First-principles data

* rhombohedral Sr₂Ag₆Ga₃ (R3̄c): r²SCAN interband ε2 (3 eV) 11, interband ε2 (5 eV) 4.1
* B2 CoAl: r²SCAN (remark: With all its spins parallel, the crystal lies 21 meV per spin above this order in r2SCAN, which is far less than in the model. So its spins don't follow the model, and none of these values can be relied on) mean spins with what they induce (Co) 0.38 μB
* rhombohedral Cr₃Se₈ (R3̄): r²SCAN states at the Fermi level per eV per atom of its element (Cr 3d) 0.027, states at the Fermi level per eV per atom of its element (Se 4p) 0.023
* tetragonal LaGaO₃ (P4/mbm): r²SCAN elastic constant (C11) 327 GPa, elastic constant (C12) 110 GPa, elastic constant (C13) 136 GPa, elastic constant (C33) 322 GPa, elastic constant (C44) 119 GPa, elastic constant (C66) 86.6 GPa
* cubic La₇ScAl₈O₂₄ (Pm3̄m): r²SCAN density 6.28 g/cm³
* tetragonal C₈H₂₄N₂O₄S (P4₂/nmc): r²SCAN+rVV10 formation energy -0.4 eV per atom
* triclinic C₁₂H₁₁NO₆ (P1̄): r²SCAN+rVV10 shifted to the HSE06 gap refractive index at long wavelengths 1.84, electronic permittivity 3.37, refractive index at 589 nm 1.96, birefringence at long wavelengths 0.555, birefringence at 589 nm 0.783, onset of direct absorption at 1 per μm 3.16 eV
* monoclinic ordered Y₃SbTe₁.₅S₀.₅ (C2/m): r²SCAN+rVV10 volume 28 Å³ per atom
* orthorhombic TaRh₆In₅ (Cmmm): r²SCAN colour CIELAB (L*) 77, colour CIELAB (a*) -2, colour CIELAB (b*) 0.00, colour CIELAB (C*) 2
* hexagonal Ni₂Be₄Si (P6₃mc): r²SCAN volume 9 Å³ per atom
* orthorhombic Mg₈Ga₃Ge₂ (Cmmm): r²SCAN mean Bader basin volume (Mg) 7.6 Å³, mean Bader basin volume (Ga) 38.6 Å³, mean Bader basin volume (Ge) 47.8 Å³
* monoclinic Y₃RuAg (C2/m): r²SCAN mean Bader basin volume (Y) 18.8 Å³, mean Bader basin volume (Ru) 32.6 Å³, mean Bader basin volume (Ag) 33.8 Å³
* Rb2KTlBr4 (P2/m): HSE06 computed least direct gap 4.65 eV, computed band gap with spin-orbit coupling 4.36 eV, computed least direct gap with spin-orbit coupling 4.40 eV
* C14 Laves phase ErRe₂: r²SCAN mean Bader charge (Er) 1.52 e, mean Bader charge (Re) -0.76 e
* ZnInSn2 (P4/mmm): r²SCAN width of hyperbolic range 0.00 eV, mean interband ε2 from 800 to 2500 nm 78
* rhombohedral K₅AlGe₈ (R3̄m): r²SCAN mean electron effective mass 0.45 electron masses
* orthorhombic TlZnAlF₆ (Imma): r²SCAN hole mass (along b) 1.6 m_e, hole mass (along c) 10 m_e, hole mass (along a) 11 m_e
* orthorhombic Sr₃Ir₂Ga₃ (Cmcm): r²SCAN volume 24 Å³ per atom
* monoclinic Mg₃Ag₄Ga₄ (C2/m): r²SCAN elastic constant (C46) 1.6 GPa
* Zn(H2PO2)2·H2O (P21/c): r²SCAN mean Bader charge (Zn) 1.47 e, mean Bader charge (H) -0.17 e, mean Bader charge (P) 3.43 e, mean Bader charge (O) -1.46 e
* tetragonal RbLa₂Ti₂TaO₁₀ (P4mm): r²SCAN electron density of states mass 1.2 m_e, effective density of conduction states at 300 K 3.3e+19 per cm³, distance to the next conduction band 0.43 eV, hole mass 3.6 m_e, hole density of states mass 12 m_e, effective density of valence states at 300 K 1e+21 per cm³
* trigonal TlPbTmCl₆ (P3̄1c): HSE06 (remark: 4f levels left out) computed band gap 5.0 eV
* rhombohedral CsBe₂NpCl₈ (R3̄): r²SCAN+rVV10 site moments (Np) 3.70 μB
* orthorhombic Pd₃In₂Sb (Cmcm): r²SCAN interband ε2 (0.5 eV) 99, interband ε2 (0.75 eV) 61, interband ε2 (1 eV) 39, interband ε2 (1.25 eV) 20, interband ε2 (1.5 eV) 13, interband ε2 (2 eV) 11
* orthorhombic IrPtSi₂ (Pmc2₁): r²SCAN interband ε2 (3 eV) 15, interband ε2 (5 eV) 14
* orthorhombic HfTaW₁₄ (Cmmm): r²SCAN interband ε2 (0.5 eV) 43, interband ε2 (0.75 eV) 32, interband ε2 (1 eV) 35, interband ε2 (1.25 eV) 34, interband ε2 (1.5 eV) 33, interband ε2 (2 eV) 24
* orthorhombic TaFeNiPt (Pmmm): r²SCAN permittivity at 633 nm (ε1) 2.6, permittivity at 633 nm (ε2) 33
* rhombohedral Y₈AsTe₄Se₃ (R3̄m): r²SCAN+rVV10 states at the Fermi level 0.36 per eV per atom
* SrIn2SnBr6 (R3): HSE06 computed least direct gap 3.31 eV, computed band gap with spin-orbit coupling 3.26 eV, computed least direct gap with spin-orbit coupling 3.26 eV
* Sr3Zn3In2 (Cmcm): r²SCAN unscreened plasma energy of free electrons 3.08 eV, least unscreened plasma energy over polarisations 2.29 eV, lowest plasmon 10.60 eV, plasmonic quality −ε1/ε2 at 633 nm 0.33, sunlight absorbed by an opaque piece 40 %, daylight through a 10 nm film 28 %
* hexagonal BaZn₂Ga₃ (P6/mmm): r²SCAN electrons per atom (filled shells, Ga 4p) 2.7, band centre from the Fermi level (filled shells, Ga 4p) -3.20 eV
* orthorhombic HfTi₂Mo (Immm): r²SCAN formation energy -0.1 eV per atom